{"formula": "ordered Al₀.₆In₀.₄As₀.₄Sb₀.₆", "sg": "No. 8", "xc": "DFT (PBEsol)", "electron band mass [m0]": 0.05}